Calculated properties

r²SCAN predicts that Sn3Ge [P-4m2] has a calculated band gap of 0.0 eV.